Computed values

## 4H-SiC, manganese-for-silicon substitution, on the quasi-cubic site of Si, net spin 3 μB at charge 0 and 4 μB at charge -1
DD-r²SCAN results
remark: such barriers missed their lab check, and real ones can be far lower
Marcus capture barrier (electron capture at charge 0): 1.54 eV
Marcus capture barrier (hole capture at charge -1): 1.21 eV

## monoclinic HfO2, hafnium vacancy, net spin 0 μB at charge 0 and 1 μB at charge -1
DD-r²SCAN results
remark: a lower electronic state was found; the carrier changes its orbital on the way; one vibration describes it poorly; such barriers missed their lab check, and real ones can be far lower
Marcus capture barrier (electron capture at charge 0): 0.07 eV

## α-GaN, silver-for-gallium substitution, net spin 2 μB at charge 0 and 1 μB at charge -1
DD-r²SCAN results
remark: such barriers missed their lab check, and real ones can be far lower
Marcus capture barrier (electron capture at charge 0): 1.98 eV
Marcus capture barrier (hole capture at charge -1): 0.69 eV

## diamond cubic Si [Fd-3m], Ge on Si's site next to interstitial H, net spin 1 μB at charge 0 and 0 μB at charge -1, in a metastable form at charge 0
r2SCAN meta-GGA results
remark: one charge is never the lowest (negative U); such barriers missed their lab check, and real ones can be far lower
Marcus capture barrier (electron capture at charge 0): 0.41 eV
Marcus capture barrier (hole capture at charge -1): 0.03 eV

## α-quartz SiO2 [P3221], vacancy of O next to a vacancy of Si, net spin 1 μB at charge +1 and 0 μB at charge 0
DD-r²SCAN results
remark: one charge is never the lowest (negative U); such barriers missed their lab check, and real ones can be far lower
Marcus capture barrier (hole capture at charge 0): 0.05 eV

## β-Si3N4, nitrogen vacancy, on the N site with 3 Si neighbours at a mean 1.74 Å, net spin 0 μB at charge -1 and 1 μB at charge -2, in a metastable form at charge -2
DD-r²SCAN results
remark: such barriers missed their lab check, and real ones can be far lower
Marcus capture barrier (electron capture at charge -1): 0.06 eV

## β-Ga2O3 [C2/m], vacancy of Ga, on the Ga site with 4 O neighbours at a mean 1.84 Å, net spin 1 μB at charge 0 and 2 μB at charge -1, in a metastable form at charge 0
HSE06 hybrid DFT results
remark: one charge is never the lowest (negative U); may be a broken-symmetry spin state; the carrier changes its orbital on the way; the host also self-traps holes; such barriers missed their lab check, and real ones can be far lower
Marcus capture barrier (hole capture at charge -1): 0.00 eV